formula  space group  system  method  result
monoclinic BiSbTe₃  C2/m  -  PBE+D3(BJ)  volume 33 Å^3/atom
Al5PAs4  R3m  +3% biaxial strain in the (0001) plane, other dimensions held  GGA-PBE  calculated minimum direct band gap 1.381 eV